sodium yttrium oxide in R-3m
functional: r²SCAN shifted to the HSE06 gap
refractive index at 589 nm (across c): 1.86
refractive index at 589 nm (along c): 1.77

C7H13EuN2O12 in P-1
functional: r²SCAN+rVV10
magnetic moment: 0.17 μB per atom

V12Sn3P in Pmmm
functional: DFT-r2SCAN
nearest neighbours (V–V): 2.27 Å
nearest neighbours (V–P): 2.55 Å
nearest neighbours (V–Sn): 2.73 Å

TiPt5Zn2 in I4/mmm
functional: DFT-r2SCAN
electrons per atom (filled shells, Ti 3d): 2.7
band centre from the Fermi level (filled shells, Ti 3d): -2.94 eV
electrons per atom (filled shells, Pt 5d): 9.1
band centre from the Fermi level (filled shells, Pt 5d): -3.54 eV
electrons per atom (filled shells, Zn 3d): 10
band centre from the Fermi level (filled shells, Zn 3d): -7.35 eV

Y2TiPd9 in P4/mmm
functional: DFT-r2SCAN
resistivity times mean free path along worst axis: 21.9 ×10⁻¹⁶ Ω m²

Ni3Rh2Pt4 in C2/m
functional: DFT-r2SCAN
states at the Fermi level: 0.99 per eV per atom

WHCl6 in P-1
functional: r²SCAN+U+rVV10
energy above hull: 33 meV/atom
density: 3.62 g/cm³

Hf2IrCu in Fm-3m
functional: DFT-r2SCAN
wavelength (dip in reflectance): 420 nm
reflectance (dip in reflectance): 28 %

MnPt9Zn2 in P4/mmm
functional: DFT-r2SCAN
bulk modulus: 232 GPa

NaEuGeO4 in Pnma
functional: DFT-r2SCAN
quadrupole coupling size (Ge): 24.2 MHz
highest NQR line (Ge): 3.71 MHz

CaPdZnGe2 in I-4m2
functional: DFT-r2SCAN
wavelength (dip in reflectance): 700 nm
reflectance (dip in reflectance): 40 %

Pd5InP in P4/mmm
functional: DFT-r2SCAN
mean Bader basin volume (Pd): 16.3 Å³
mean Bader basin volume (In): 14.8 Å³
mean Bader basin volume (P): 12.5 Å³

Ti2CoIr2AuAl2 in P-4m2
functional: DFT-r2SCAN
magnetic moment: 0.24 μB per atom

Ti3NiAl3Si2 in P-62m
functional: DFT-r2SCAN
mean Bader charge (Ti): 1.27 e
mean Bader charge (Ni): -3.39 e
mean Bader charge (Al): 1.56 e
mean Bader charge (Si): -2.56 e

InTi3Se6 in R-3
functional: r²SCAN+rVV10
plasma frequency: 2.16 eV
rms Fermi velocity: 3.35 ×10⁵ m/s
resistivity times mean free path: 36.8 ×10⁻¹⁶ Ω m²
lowest plasma frequency: 0.81 eV
highest plasma frequency: 2.59 eV
resistivity times mean free path along best axis: 25.9 ×10⁻¹⁶ Ω m²

HoMoO4Br in P-1
functional: DFT-r2SCAN
elastic constant (C45): 1.6 GPa
elastic constant (C46): 2.6 GPa
elastic constant (C56): 3.8 GPa